Computed values

Formula	Symmetry	Functional	Calculated band gap [eV]
InBAs2	No. 122	r2SCAN meta-GGA	1.0
Yb4As2O	No. 139	r2SCAN meta-GGA	0.0